Calculated properties

With rev-vdW-DF2, we obtain for SiH3SiH2SiH2 bound to the silicon-terminated (10-11) face of hexagonal-phase MoSi2 (remark: a bond is so stretched that an adsorbate may be little more than its pieces; some starts fell apart, so it may be short-lived) a shortest bond from adsorbate Si to surface Si of 2.39 Å, a shortest bond from adsorbate Si to surface Mo of 2.58 Å, a shortest bond from adsorbate H to surface Si of 1.72 Å, a shortest bond from adsorbate H to surface Mo of 1.94 Å, a longest Si-H bond length within the adsorbate of 1.64 Å and a longest Si-Si bond length within the adsorbate of 2.41 Å.